| crystal | symmetry | theory | r2SCAN electronic specific heat coefficient γ, including any spin-orbit correction [mJ/(mol K²)] |
|---|---|---|---|
| Ni<sub>3</sub>Si | Pm-3m, cubic | r2SCAN with the coupling to phonons | 6.24 |